DFT results

At the OFR2 level, Ti3Cu2AgAl9 (space group R3) (remark: doubtful: it includes the strain energy of another functional's geometry) shows an energy of mixing ΔE_mix (reference states: TiCuAl3 and TiAgAl3, both in space group P3m1) of 3.660 meV atom⁻¹.